Simulation summary

MgNiSi (space group P4/nmm) by r²SCAN => mean Bader basin volume V_Bader of Mg 6.2 Å^3, mean Bader basin volume V_Bader of Ni 14.5 Å^3, mean Bader basin volume V_Bader of Si 23.9 Å^3
RhCoCaAs2 (space group I-4m2) by r²SCAN => mean Bader basin volume V_Bader of Ca 13.5 Å^3, mean Bader basin volume V_Bader of Co 13.3 Å^3, mean Bader basin volume V_Bader of Rh 18.8 Å^3, mean Bader basin volume V_Bader of As 20.7 Å^3